AgI3Rb2 [Pnma] / r2SCAN+rVV10 / electron effective mass 0.34 m_e
C34H28O16 [P-1] / r2SCAN+rVV10 / electron effective mass 2.60 m_e